Simulation summary

DFT-r2SCAN gives an In atom (bonded to 6 O; 3.39 Å from the defect) at interstitial H (charge -1; as H on metal; nearest metals Ga at 1.7 Å, Zn at 1.8 Å, Ga at 2.9 Å, Zn at 2.9 Å and Ga at 3.2 Å) in a-InGaZnO₄ (remark: not checked against measurements; a learned potential made the glass; usually not the lowest form at this charge; without the cell's charged background, about 0.2 eV higher per unit of positive charge; with the core hole its sign may differ) an In 1s binding energy shift without final-state effects, relative to the In average in the defect-free film of -0.01 eV and an initial-state contribution to the In 1s binding energy shift, referenced to the same atom with no defect present of -0.04 eV.